Simulation summary

| Compound | Space group | Case | Theory | Remark | Result |
|---|---|---|---|---|---|
| CaScNi₂As₂ (calcium scandium nickel arsenide) | P3̄m1, No. 164 | - | HSE03+SOC | - | DOS near EF (about ±0.2 eV) 0.309 states/eV per atom |
| Mg₃PtSi₃Ge₂ | P6̄2m, No. 189 | - | PET-OMAD-S (machine-learned potential) | - | mean atomic volume 17.0 Å³ per atom |
| rock salt barium oxide | Fm3̄m, No. 225 | (001) plane strained biaxially by -0.5% | PET-OMat-S (machine-learned potential) | - | lowest optical phonon frequency at Γ (imaginary shown as negative) 80.27 cm⁻¹ |
| ordered Cd₀.₂₅Hg₀.₇₅Se₀.₇₅Te₀.₂₅ | R3m, No. 160 | - | GGA-PBEsol | doubtful | average κL at 300 K 0.683 W/m·K; κph ∥ c at 300 K 0.719 W/m·K; directionally averaged lattice thermal conductivity at 300 K without isotope scattering 0.684 W/m·K |
| 3R-gallium selenide | - | [112̄0], [11̄00] shear strain component = +4.5% | r2SCAN+D3(BJ) | - | lowest optical phonon frequency at Γ (imaginary shown as negative) 58.62 cm⁻¹ |
| PbGe₃ (lead germanide) | C2/m, No. 12 | - | r²SCAN | - | mean interatomic distance between germanium and its 4 nearest neighbouring atoms 2.568 Å |
| LaLuCu₂O₂S₂ | P4mm, No. 99 | - | PBEsol+U | - | lowest optical phonon frequency at Γ (imaginary shown as negative) 51.05 cm⁻¹; mean clamped-ion dielectric constant 6.905; directionally averaged long-wavelength refractive index 2.628 |
| TiMoSi2 | C2/m | - | HSE | doubtful: it includes the strain energy of another functional's geometry | formation energy per atom -0.32 eV atom⁻¹ |
| Li₂HgBr₄ (lithium mercury bromide) | I4̄2m, No. 121 | at a pressure of 0.5 GPa | r²SCAN | - | lattice parameter a 5.843 Å; cell length c 11.57 Å; density 4.489 g/cc; average nearest-neighbor distance 2.531 Å |
| intermetallic SrRuNi | Imma, No. 74 | - | SevenNet-0 (machine-learned potential) | - | lowest optical phonon frequency at Γ (imaginary shown as negative) -50.68 cm⁻¹ |
| AuAgF6 | P312 | - | r²SCAN | doubtful | average nearest-neighbor distance 1.989 Å |
| ordered Hf₀.₅Zr₀.₅O₂ | P4̄2₁m, No. 113 | - | GGA-PBEsol | - | mean atomic volume 12.6 Å³ per atom |